Simulation summary

Cu2MnSnTeSe3 [Cm, #8]; r²SCAN+rVV10; CBM effective mass: 0.12 m_0